DFT results

InGaZnO4 (amorphous, quench rate = 270 K/ps), O atom (bonded to 2 In and 1 Ga; 2.53 Å from the defect) at an O vacancy holding two H (charge +2; as one H on metal and a hydroxyl; the missing O was bonded to 2 In, 1 Ga and 1 Zn; nearest metals Ga at 1.7 Å, Zn at 2.2 Å, In at 2.3 Å, In at 2.3 Å and In at 3.7 Å); HSE06 on r²SCAN geometries (remark: such values missed their lab check; a learned potential made the glass); electric quadrupole coupling constant C_Q of the O-17 nucleus: 6.91 MHz
In2O3 in the amorphous phase, O atom (bonded to 3 In; to 4 In without the defect; 3.07 Å from the defect) at an O vacancy holding one H (charge -1; as H on metal; the missing O was bonded to 3 In; nearest metals In at 2.1 Å, In at 2.4 Å, In at 2.5 Å, In at 3.2 Å and In at 3.6 Å); LAK on r²SCAN geometries (remark: such values missed their lab check; a learned potential made the glass; it may ionize in a larger cell; metals trap two of the electrons, and in HSE06 such forms are almost never as stable as charge +1; includes a lasting rearrangement of the glass); electric quadrupole coupling constant C_Q of the O-17 nucleus: 5.08 MHz
amorphous InGaZnO_x (In/Ga/Zn molar ratio 2/1/1), O atom (bonded to 3 In; 3.98 Å from the defect) at interstitial H (charge +1; as a hydroxyl; nearest metals In at 2.6 Å, Ga at 2.6 Å, In at 2.7 Å, Ga at 2.8 Å and In at 2.8 Å); LAK on r²SCAN geometries (remark: such values missed their lab check; a learned potential made the glass); electric quadrupole coupling constant C_Q of the O-17 nucleus: -2.53 MHz
amorphous InGaZnO_x (In/Ga/Zn molar ratio 1/3/2), O atom (bonded to 1 In, 2 Ga and 1 Zn at 1.89 to 2.36 Å), pristine, quenched model 2; LAK on r²SCAN geometries (remark: such values missed their lab check; a learned potential made the glass); electric quadrupole coupling constant C_Q of the O-17 nucleus: 3.64 MHz